DFT results

W(110), with half a layer of O in threefold hollows (2×1), reaction Ru(EtCp)2 → Ru(EtCp)* + EtCp* (Ru(EtCp)2 = bis(ethylcyclopentadienyl)ruthenium), 1.13 nm² cell | rev-vdW-DF2//r2SCAN+rVV10 (remark: r2SCAN+rVV10 missed its lab check on barriers; the saddle covers only part of the step) | reaction barrier from the adsorbed state: 1.29 eV | transition-state energy relative to the separated reactants: 0.44 eV
amorphous RuO₂ film on Ru(0001) bearing 3.8 OH/nm² (model of the native oxide on Ru), reaction hexyne → C6H10* (in which the surface's O-H bond parts; hexyne = 3-hexyne), 1.57 nm² cell | RPBE//r2SCAN+rVV10 (remark: r2SCAN+rVV10 missed its lab check on barriers; its electronic state is in doubt; one patch of a glass that a learned potential made; the saddle covers only part of the step) | reaction barrier from the adsorbed state: 0.26 eV | transition-state energy relative to the separated reactants: 0.94 eV